| Crystal | Symmetry | Case | Functional | Computed bandgap [eV] |
|---|---|---|---|---|
| BiZnAg | C2/m | (010) in-plane biaxial strain of +2.4% | r²SCAN | 0.00 |